First-principles data

We ran r2SCAN+rVV10 on Ba3Ca2As4 [C2/m] and found that its Ba 5d PDOS at EF (states/eV/Ba atom) is 0.018, its Ca 3d PDOS at EF (states/eV/Ca atom) is 0.008, its As 4s PDOS at EF (states/eV/As atom) is 0.002 and its As 4p PDOS at EF (states/eV/As atom) is 0.042. We ran DFT (r2SCAN) on La2Pd4Ga3Sb [P-4m2] and found that its interband contribution to ε2 at 3 eV is 7.8 and its interband contribution to ε2 at 5 eV is 7.0. We ran DFT (r2SCAN) on the 193Ir Mössbauer spectrum of tetragonal Ca2IrPt3Ge4 [P-4m2, #115] and found that its isomeric shift of iridium referred to Ir metal is -0.68 mm/s. When tetragonal Rb2NaFeOF5 [I4mm, #107] is calculated with r2SCAN+U, the Rb 4p orbital occupancy per atom is 6.0, the DOS-weighted average of E − E_VBM over occupied Rb 4p states is -7.64 eV, the Fe 3d orbital occupancy per atom is 5.6, the DOS-weighted average of E − E_VBM over occupied Fe 3d states is -4.62 eV, the O 2p orbital occupancy per atom is 4.8 and the DOS-weighted average of E − E_VBM over occupied O 2p states is -1.08 eV. We ran DFT (r2SCAN) on tetragonal Nb5Cr4Ru [P4/mmm, #123] and found that its interband contribution to ε2 at 0.5 eV is 56, its interband contribution to ε2 at 0.75 eV is 31, its interband contribution to ε2 at 1 eV is 30, its interband contribution to ε2 at 1.25 eV is 28, its interband contribution to ε2 at 1.5 eV is 30 and its interband contribution to ε2 at 2 eV is 34. When Tl2Tm2PaSe6 [C2/m] is calculated with r2SCAN+rVV10, the volume is 30.5 Å³/atom. We ran DFT (r2SCAN) on orthorhombic V3AuN [Imma, #74] and found that its DOS at the Fermi level (SOC included) is 0.53 per eV per atom. We ran r2SCAN+rVV10 on orthorhombic SrRhBi [Pnma, #62] and found that its DOS at the Fermi level (SOC included) is 0.58 per eV per atom.